cluster of 6 Pd atoms on the clean β-Si₃N₄(0001) surface, lowest flat-lying form
functional: r²SCAN+rVV10
remark: the surface is metastable, as it has a lower form; the flat form isn't level
minimum intra-cluster Pd-Pd bond length: 2.63 Å
minimum distance to surface N atoms: 2.03 Å
cluster net charge from Bader analysis: -0.61 e
cluster-projected net spin moment, Hirshfeld scheme: 0.0 Bohr magnetons
E_adh, frozen free-cluster reference (positive = bound): 19.28 eV